First-principles data

PBEsol+SOC run on orthorhombic Fe3Pd5 in No. 65, (100)-layered antiferromagnetic order finished: electronic DOS in a window of about ±0.4 eV centered on the Fermi energy = 0.975 states/eV per atom, max. atomic spin moment m_s = 3.155 Bohr magnetons, maximum absolute m_orb over all atomic sites = 0.058 Bohr magnetons
DFT-HSE06 run on UGa in Cmmm, started as Cmmm finished: electronic DOS in a window of about ±0.4 eV centered on the Fermi energy = 0.711 states/eV per atom, spin polarization ratio near the Fermi energy = -7.10 %